Computed values

Within r2SCAN ΔSCF, a Ga atom (neighbours O at 1.83, 1.85, 1.85 and 1.90 Å; nearest metal Ga at 2.80 Å) in amorphous-phase Ga<sub>2</sub>O<sub>3</sub> (no defects, quench #1) (remark: not checked against measurements; a learned potential made the glass) is found to have a gallium 2p core-level binding energy minus its mean value in the film without defects of 0.18 eV.